Task: estimate the r²SCAN result for Lu$_2$TiTa$_2$Si$_4$ (P2$_1$, no. 4).
Answer: ρ 9.40 g cm⁻³, energy above the lowest-energy combination of other phases -4 meV per atom, cohesive energy 6.16 eV per atom and density of states at the Fermi level 0.52 per eV per atom

Q: What does r2SCAN+rVV10 give for Be$_3$AlPON$_4$ (P2$_1$, no. 4)?
A: The total magnetic moment per atom is 0.00 μB/atom.

Task: estimate the HSE result for Al$_2$Te$_3$ (Cc, no. 9).
Answer: ΔH$_f$ -0.57 eV per atom
Experimentally, Al2Te3 (phase not stated) has a formation enthalpy of -78 kcal/mol, or -0.676 eV/atom (298 K, combustion microbomb calorimetry).

Q: What does r2SCAN+rVV10 give for CaMgSbCl (R$\bar{3}$m, no. 166)?
A: The ΔH$_f$ is -1.58 eV per atom.

Task: estimate the r2SCAN+D4 result for Sc$_2$ZrC$_2$Bi$_2$ (R$\bar{3}$m, no. 166).
Answer: ρ 7.43 g cm⁻³, energy above the lowest-energy combination of other phases 123 meV per atom and density of states at the Fermi level 0.51 per eV per atom

Task: estimate the HSE result for Li4MgSiTe4I2 (C222).
Answer: calculated band-gap energy 2.25 eV

Task: estimate the r2SCAN+rVV10 result for Ca$_3$Sn$_2$Se$_2$S$_3$ (I4/mmm, no. 139).
Answer: total magnetic moment per atom 0.00 μB/atom

Task: estimate the r2SCAN+rVV10 result for TaNi$_5$Te$_2$ (I4/mmm, no. 139).
Answer: volume per atom 16.7 Å3/atom

Task: estimate the r2SCAN+U+rVV10 result for CrOF (P-3).
Answer: calculated minimum direct band gap 3.27 eV

Q: What does r2SCAN+rVV10 give for CdSnAsP (I2$_1$2$_1$2$_1$, no. 24)?
A: The ΔH$_f$ is -0.17 eV per atom.

Task: estimate the r²SCAN result for Fe$_5$Sn$_2$B (I4/mcm, no. 140).
Answer: largest atom-resolved magnetic moment 2.59 μ_B, saturation magnetization 1.32 T, Fermi-level spin polarization magnitude 46 % and E(lowest non-FM order) − E(FM) 15 meV per magnetic atom

Task: estimate the r²SCAN result for AgCu$_2$O$_4$ (P2$_1$/c, no. 14) (remark: the magnetic order is undecided).
Answer: largest atom-resolved magnetic moment 0.20 μ_B, saturation magnetization 0.13 T, Fermi-level spin polarization magnitude 27 % and E(lowest non-FM order) − E(FM) 1 meV per magnetic atom

Q: What does HSE give for W2TeSe3 (P63/mmc)?
A: The calculated band-gap energy is 1.44 eV.

Task: estimate the r2SCAN+rVV10 result for RbKNa$_2$Bi$_2$Si$_2$O$_7$(CO$_3$)$_2$ (P$\bar{1}$, no. 2).
Answer: volume per atom 13.8 Å3/atom

Q: What does r²SCAN give for LiMg$_2$Al$_2$PTe$_4$ (P2$_1$, no. 4)?
A: The ΔH$_f$ is -0.87 eV per atom.

Task: estimate the r²SCAN result for CaMg$_2$N$_2$ (P$\bar{3}$m1, no. 164).
Answer: total magnetic moment per atom 0.00 μB/atom